First-principles data

1. V2S5 [P2/m], at 3 GPa: rev-vdW-DF2 volume 20.4 Å³ per atom
2. rhombohedral Cd1 Sb2 Ti1 [R3m, rhombohedral]: PET-OMAD-S (machine-learned potential) volume 26.0 Å³ per atom